Formula  System  Functional  Remark  Result
amorphous multicomponent oxide with In, Ga and Zn cations in a mole ratio of 1:2:1  Zn atom (neighbours O at 1.90, 2.00, 2.01 and 2.08 Å; nearest metal Ga at 2.79 Å; 2.09 Å from the defect) at an O vacancy (charge +2; the missing O was bonded to 1 In and 2 Zn; nearest metals Zn at 2.0 Å, In at 2.0 Å, Zn at 2.1 Å, Ga at 3.5 Å and In at 3.7 Å)  HSE06 on r2SCAN geometries  such values missed their lab check; a learned potential made the glass; includes a lasting rearrangement of the glass  quadrupole coupling C_Q of ⁶⁷Zn 22.3 MHz; field-gradient asymmetry η 0.81
amorphous multicomponent oxide with In, Ga and Zn cations in a mole ratio of 4:2:3  Zn atom (neighbours O at 1.92, 1.99 and 2.00 Å; H at 1.58 Å; nearest metal In at 3.02 Å; 1.58 Å from the defect) at an O vacancy with one H 3.7 Å away (charge -1; as H on metal; the missing O was bonded to 1 In, 1 Ga and 2 Zn; the metals nearest to the vacant site are Zn at 1.6 Å, In at 2.0 Å, In at 2.2 Å, Zn at 2.3 Å and Ga at 3.0 Å)  HSE06 on r2SCAN geometries  such values missed their lab check; a learned potential made the glass; it may ionize in a larger cell; metals trap two of the electrons, and in HSE06 such forms are almost never as stable as charge +1  quadrupole coupling C_Q of ⁶⁷Zn -21.0 MHz; field-gradient asymmetry η 0.55
InGaZnO4 with an amorphous structure  Zn atom (bonded to 4 O; 2.86 Å from the defect) at an O vacancy (charge +2; the missing O was bonded to 2 Ga and 1 Zn; nearest metals Zn at 2.1 Å, Ga at 2.4 Å, Zn at 2.9 Å, Ga at 2.9 Å and In at 3.1 Å)  HSE06 on r2SCAN geometries  such values missed their lab check; a learned potential made the glass  quadrupole coupling C_Q of ⁶⁷Zn -15.6 MHz
amorphous Ga-Zn-O with Ga:Zn = 1:5  Zn atom (bonded to 5 O at 2.04 to 2.12 Å), quenched, defect-free, sample ID 5  LAK on r2SCAN geometries  such values missed their lab check; a learned potential made the glass  quadrupole coupling C_Q of ⁶⁷Zn 12.1 MHz